DFT results

## first transition state for Al-N bond cleavage by Cl⁻ in the AlN cluster model Al(OH)₂(H₂O)-NHAl(OH)₂(H₂O) in water, 3 further explicit waters, etchant at 1 mol/L, a path on which the metal first binds the new group; at this point: Al-Cl forms
ωB97M-V/SMD//B3LYP-D4 results
Al-N Wiberg bond order (bond to the leaving group): 0.45
intrinsic atomic orbital charge on the central Al: 1.43 e
intrinsic atomic orbital charge on the leaving N: -1.06 e
Al-Cl Wiberg bond order (forming bond): 0.29

## TS1 (Al(OH)₂(H₂O)-NHAl(OH)₂(H₂O) + HF, Al–N cleavage, AlN cluster model, aq.), 3 further explicit waters, etchant at 1 mol/L, a path on which the metal first binds the new group; at this point: Al-F forms and H transfer
ωB97M-V/SMD//B3LYP-D4 results
Al-N Wiberg bond order (bond to the leaving group): 0.46
intrinsic atomic orbital charge on the central Al: 1.54 e
intrinsic atomic orbital charge on the leaving N: -1.06 e
Al-F Wiberg bond order (forming bond): 0.09